Simulation summary

Crystal; Symmetry; Theory; Remark; Calculated band gap [eV]
orthorhombic MnFeIr₂Co₂In₂; I222; DFT-r2SCAN; -; 0.00
tetragonal Cs₂PbF₂I₄; I4/mmm; DFT-HSE06; doubtful: two programs disagree under PBEsol; 1.30